CdZn2Te3 in Cc, (010) surface | r2SCAN+rVV10 | χ (semilocal DFT) 3.68 eV | semilocal ionisation potential IP = E_vac − E_V 5.35 eV
In2GeTe in I-42d, #122, (110) facet | r2SCAN+rVV10 | χ (semilocal DFT) 4.57 eV | semilocal ionisation potential IP = E_vac − E_V 4.82 eV
Bi5Ta3O15 in Pnc2, #30, (100) facet | r2SCAN+rVV10 (remark: a learned potential puts a cut that couldn't be used 0.24 J/m² lower; the crystal distorts in a learned potential) | χ (semilocal DFT) 1.94 eV | semilocal ionisation potential IP = E_vac − E_V 3.79 eV
BaMnF5 in P212121, #19, (110) facet | r2SCAN+rVV10 (remark: about 1.3 eV less on a face of like energy) | χ (semilocal DFT) 4.84 eV | semilocal ionisation potential IP = E_vac − E_V 6.21 eV
As2Se2S in Pnma, #62, (100) facet | r2SCAN+rVV10 | χ (semilocal DFT) 4.61 eV | semilocal ionisation potential IP = E_vac − E_V 5.28 eV
Na3AlP2 in Ibam, #72, (010) facet | r2SCAN+rVV10 | χ (semilocal DFT) 1.01 eV | semilocal ionisation potential IP = E_vac − E_V 2.87 eV
Pr(CN2)F in Cmcm, #63, (010) facet | r2SCAN+rVV10 (remark: about 1.6 eV less on a face of like energy; 4f levels left out) | χ (semilocal DFT) 3.49 eV | semilocal ionisation potential IP = E_vac − E_V 6.68 eV
DyBr2Cl in C2/m, #12, (001) facet | r2SCAN+rVV10 (remark: 4f levels left out) | χ (semilocal DFT) 3.48 eV | semilocal ionisation potential IP = E_vac − E_V 7.70 eV
Tl2HgSnTe4 in I-42m, #121, (110) facet | r2SCAN+rVV10 (remark: about 0.9 eV more on a face of like energy) | χ (semilocal DFT) 4.07 eV | semilocal ionisation potential IP = E_vac − E_V 4.29 eV
LaHBr2 in P63/mmc, #194, (0001) facet | r2SCAN+rVV10 | χ (semilocal DFT) 3.19 eV | semilocal ionisation potential IP = E_vac − E_V 7.37 eV
AgMg2GaS4 in I-42m, (110) surface | r2SCAN meta-GGA | χ (semilocal DFT) 3.76 eV | semilocal ionisation potential IP = E_vac − E_V 6.37 eV
Sr2Sn in Pnma, #62, (001) facet | r2SCAN+rVV10 (remark: about 0.3 eV more on a face of like energy) | χ (semilocal DFT) 2.11 eV | semilocal ionisation potential IP = E_vac − E_V 2.56 eV
K2Mg(CO3)2 in R-3m, #166, (0001) facet | r2SCAN+rVV10 | χ (semilocal DFT) -1.11 eV | semilocal ionisation potential IP = E_vac − E_V 3.76 eV
BiZrO4 in P-1, #2, (01-1) facet | r2SCAN+rVV10 (remark: about 0.4 eV less on a face of like energy) | χ (semilocal DFT) 4.82 eV | semilocal ionisation potential IP = E_vac − E_V 6.15 eV
Mg5CdO6 in C2/m, #12, (10-1) facet | r2SCAN+rVV10 | χ (semilocal DFT) 1.28 eV | semilocal ionisation potential IP = E_vac − E_V 4.94 eV
Bi3AlO6 in Cmc21, #36, (110) facet | r2SCAN meta-GGA (remark: the crystal distorts in a learned potential) | χ (semilocal DFT) 2.60 eV | semilocal ionisation potential IP = E_vac − E_V 5.83 eV
Zn2TeSe in P-4m2, #115, (100) facet | r2SCAN+rVV10 | χ (semilocal DFT) 3.99 eV | semilocal ionisation potential IP = E_vac − E_V 5.49 eV
BiScTeO6 in P-31c, #163, (0001) facet | r2SCAN+rVV10 | χ (semilocal DFT) 2.91 eV | semilocal ionisation potential IP = E_vac − E_V 5.54 eV
AlSiTe in R-3m, (0001) surface | r2SCAN+rVV10 | χ (semilocal DFT) 3.48 eV | semilocal ionisation potential IP = E_vac − E_V 4.58 eV
CaB2C6 in Fmm2, #42, (010) facet | r2SCAN meta-GGA | χ (semilocal DFT) 1.73 eV | semilocal ionisation potential IP = E_vac − E_V 2.48 eV
barite-type BaSeO4, (001) facet | r2SCAN+rVV10 (remark: about 0.5 eV more on a face of like energy) | χ (semilocal DFT) 2.78 eV | semilocal ionisation potential IP = E_vac − E_V 7.64 eV
γ-TaON, (110) facet | r2SCAN meta-GGA | χ (semilocal DFT) 4.16 eV | semilocal ionisation potential IP = E_vac − E_V 6.79 eV
LiNbF6 in R-3, #148, (01-12) facet | r2SCAN+rVV10 | χ (semilocal DFT) 4.77 eV | semilocal ionisation potential IP = E_vac − E_V 10.90 eV
Sc2TeO6 in P321, #150, (03-32) facet | r2SCAN+rVV10 (remark: about 0.4 eV more on a face of like energy) | χ (semilocal DFT) 3.83 eV | semilocal ionisation potential IP = E_vac − E_V 7.57 eV
Ag2CdGeTe2Se2 in C2, #5, (100) facet | r2SCAN+rVV10 | χ (semilocal DFT) 4.63 eV | semilocal ionisation potential IP = E_vac − E_V 4.96 eV
orthorhombic ZnGeN2 in Pna21, (010) surface | r2SCAN meta-GGA | χ (semilocal DFT) 4.03 eV | semilocal ionisation potential IP = E_vac − E_V 6.29 eV
TlPb2TaO6 in C2/m, #12, (100) facet | r2SCAN meta-GGA (remark: from the mean of two faces 1.3 eV apart) | χ (semilocal DFT) 3.26 eV | semilocal ionisation potential IP = E_vac − E_V 5.13 eV
HoFeO3 in Pnma, #62, (100) facet | r2SCAN+rVV10 (remark: about 0.3 eV more on a face of like energy; 4f levels left out) | χ (semilocal DFT) 4.13 eV | semilocal ionisation potential IP = E_vac − E_V 5.77 eV
β-LiGaO2, (010) facet | r2SCAN meta-GGA | χ (semilocal DFT) 3.22 eV | semilocal ionisation potential IP = E_vac − E_V 7.19 eV
Ca2Al2O5 in Ima2, (110) surface | r2SCAN+rVV10 (remark: about 2.2 eV more on a face of like energy) | χ (semilocal DFT) -0.13 eV | semilocal ionisation potential IP = E_vac − E_V 4.16 eV
CuMgInTe3 in Cm, #8, (010) facet | r2SCAN+rVV10 | χ (semilocal DFT) 4.05 eV | semilocal ionisation potential IP = E_vac − E_V 4.90 eV
double perovskite Ba2YBiO6 in Fm-3m, #225, (100) facet | r2SCAN+rVV10 | χ (semilocal DFT) 2.12 eV | semilocal ionisation potential IP = E_vac − E_V 5.02 eV